Relaxed structures from a DFT study of the gas-phase protolysis SiHI2N(CH3)2 + HI → SiI3N(CH3)2 + H2

They can include metastable forms and fragments. Learned potentials proposed many of the starting structures.

A free molecule (2 C, 6 H, 3 I, 1 N and 1 Si atoms, singlet), relaxed in ωB97X-D3(BJ):
13
pbc="F F F"
C -0.2 -0.465 1.432
H 0.762 -0.173 1.894
H -0.276 -1.56 1.452
H -1.018 -0.055 2.046
N -0.317 0.036 0.067
C -0.275 1.492 0.002
H 0.683 1.892 0.385
H -1.093 1.912 0.61
H -0.407 1.84 -1.031
Si 0.299 -0.881 -1.222
I 2.723 -0.818 -1.293
I -0.513 -0.034 -3.324
I -0.368 -3.184 -1.017
